First-principles data

Crystal & Space group & System & Functional & Remark & Result \\
\hline
bare Si(100), with buckled dimers (p(2×2)) & - & surface Si atom (bonded to 3 Si, and to N of the adsorbate; 0.3 Å below the adsorbate-free surface's top heavy atom; one of 2 alike) beside the adsorbed product of the step Ti(NMe2)4 → Ti(NMe2)3* + NMe2*, coverage 0.85 per nm² & r2SCAN ΔSCF on r2SCAN+rVV10 geometries & its lab check passed, but had no case like this; the product may have lower forms & core-level Si 2p3/2 binding energy (from the vacuum level of the adsorbate-free surface, calibrated to one measured line) 104.75 eV; core-level Si 2p3/2 binding-energy shift (relative to the substrate's own line) 0.50 eV; initial-state part of the Si 2p3/2 shift (relative to the substrate's own line) 0.28 eV; final-state (screening) part of the Si 2p3/2 shift (relative to the substrate's own line) 0.22 eV \\
amorphous form of Ga2O3 & - & O atom (bonded to 3 Ga; 3.48 Å from the defect) at interstitial H (charge -1; as H on metal; nearest metals Ga at 1.5 Å, Ga at 2.2 Å, Ga at 2.7 Å, Ga at 2.8 Å and Ga at 2.9 Å) & HSE06 on r2SCAN geometries & such values missed their lab check; a learned potential made the glass; usually not the lowest form at this charge & quadrupole coupling C_Q of ¹⁷O 5.59 MHz \\
alpha-quartz SiO2 & No. 154 & tin-aluminum pair (Sn_Si–Al_Si), net spin 1 μB at charge 0 and 0 μB at charge -1 & HSE06 hybrid DFT & the pair isn't bound at some charges; such barriers missed their lab check, and real ones can be far lower & Marcus capture barrier (hole capture at charge -1) 0.04 eV \\
In2O3 in the Ia-3 structure with 3.12% substitution of In by As (9.5×10²⁰ cm⁻³) & - & periodic array of neutral dopants, site beside 6 O, at the undoped r2SCAN lattice, site symmetry 1, no spin-orbit coupling & LAK on r2SCAN geometries & not checked against measurements; another form is close in energy, and other methods may prefer it; the conduction band edge is ill-defined & shift on doping of the lowest level into which the conduction band edge splits -0.798 eV; spectral weight of the lowest level into which the conduction band edge splits 38 %; shift on doping of the second-lowest level into which the conduction band edge splits 0.415 eV; spectral weight of the second-lowest level into which the conduction band edge splits 59 % \\
InP & F-43m & Mg on In's site at the P core of the 30° Shockley partial, Burgers vector 1/6⟨112⟩, line along ⟨110⟩, glide plane (111), core structure: glide set, with its core atoms paired along the line, one defect per 16.7 Å of line & HSE06 on r2SCAN geometries & the same calculation in r2SCAN missed its lab check in Si; includes the potential of a charged line, which depends on the cell & binding energy to the dislocation (positive if they attract, charge -1) 0.41 eV \\
amorphous 2:2:1 indium-gallium-zinc oxide & - & hydroxyl's O at interstitial H (charge +1) & r2SCAN with a full core hole & such values missed their lab check; a learned potential made the glass; some sites include a lasting rearrangement of the glass & onset of the O K-edge absorption (where the cross-section reaches 0.25 Mb, with 1 eV broadening, calibrated to ZnO's measured peak, mean over the 3 sites where it's bonded to 2 In and 1 Ga) 533.84 eV; onset of the O K-edge absorption (where the cross-section reaches 0.25 Mb, with 1 eV broadening, calibrated to ZnO's measured peak, mean over the 4 sites where it's bonded to 2 In and 1 Zn) 533.32 eV; onset of the O K-edge absorption (where the cross-section reaches 0.25 Mb, with 1 eV broadening, calibrated to ZnO's measured peak, mean over the 4 sites where it's bonded to 3 In) 533.02 eV; onset of the O K-edge absorption (where the cross-section reaches 0.25 Mb, with 1 eV broadening, calibrated to ZnO's measured peak, mean over the 5 sites where it's bonded to 1 In and 1 Ga) 533.51 eV; onset of the O K-edge absorption (where the cross-section reaches 0.25 Mb, with 1 eV broadening, calibrated to ZnO's measured peak, mean over the 4 sites where it's bonded to 1 In, 1 Ga and 1 Zn) 533.98 eV; onset of the O K-edge absorption (where the cross-section reaches 0.25 Mb, with 1 eV broadening, calibrated to ZnO's measured peak, mean over the 3 sites where it's bonded to 1 In and 1 Zn) 533.15 eV \\
zincblende ZnS & - & gadolinium-on-zinc substitution (Gd_Zn) & DD-RSH-CAM & this method missed its lab check & highest stable charge 1 e \\
aqueous-phase scission of the tungsten–oxygen bond in WO2(OH)-OWO2OH (a molecular model for WO3) by the F⁻ ion & - & 3 further explicit waters, etchant at 1 mol/L, a path on which the metal first binds the new group & DLPNO-CCSD(T)/CBS//B3LYP-D4 plus ωB97M-V/SMD solvation & this method missed its lab check; includes the metal's uptake of water; the metal may hold too few waters; forms with a further bridge, which can be much lower, were left out & Gibbs energy of the reactant complex relative to the separated reactants (25 °C) -41.0 kJ/mol; Gibbs energy of the first transition state relative to the separated reactants (W-F forms, 25 °C) -25.6 kJ/mol; Gibbs energy of the intermediate relative to the separated reactants (with the bond whole and a new group other than water on the metal, 25 °C) -72.3 kJ/mol; Gibbs energy of the product complex relative to the separated reactants (25 °C) -36.7 kJ/mol \\